Formula	Space group	System	Method	Remark	Result
LiTiTe2 (lithium titanium telluride)	No. 164	(11-20) facet, film 9.7 angstroms in thickness	BEEF-vdW	doubtful: it includes the strain energy of another functional's geometry	surface energy σ 0.44 J m-2
Ca2MnBr6	C2/m	sheet, 1 layer	PBEsol+SOC	-	net magnetization 0.56 μ_B/atom
LiCaBi intermetallic	No. 62	(001) facet, film 12.6 angstroms in thickness	GGA-PBEsol	-	E_vac − E_VBM 2.82 eV
HgTe	P3221	Zr substituting for Hg, 1 in 12	optB86b-vdW	doubtful: it includes the strain energy of another functional's geometry	substitutional energy -0.91 eV
HfAgCuIn intermetallic	No. 216	(110) facet, film 13.8 angstroms in thickness	MS1	doubtful: the cells may differ in a second way, such as a distortion that only some of them made, so their differences needn't come from the stated change	work function Φ 4.24 eV
LaBiO4	C2/c	(001) surface, 8.3 Å film	r2SCAN+D3(BJ)-ATM	-	E_vac − E_VBM 5.92 eV
La3Ru2Cu4 intermetallic	No. 12	(110) facet, film 7.8 angstroms in thickness	TASK	-	work function Φ 2.55 eV
4H-Ge	-	Be_Ge (site 2 of 2), 1-in-32 replacement	r²SCAN	-	cell parameter a 3.970 Å; c 13.15 Å; ⟨d_NN⟩ (dopant site, 4-fold coordination) 2.272 Å; relative change in volume per atom -1.576 %
LiTiNO	No. 59	-	MS-PBEl	-	calculated largest energy gap near the Fermi level 1.412 eV; calculated HOMO-LUMO gap 1.412 eV
TiRhGe (titanium rhodium germanide)	No. 194	(11-20) facet, film 8.6 angstroms in thickness	vdW-DF3-opt1	-	work function Φ 4.67 eV
Si31Cl	R3m	-	WC	doubtful	maximum atom-resolved spin moment 0.014 μ_B
K3Cu3P2	R-3m	neutral Cu vacancy, 32-atom cell, from the pure elements	PET-OMat-S (machine-learned potential)	-	formation enthalpy 0.77 eV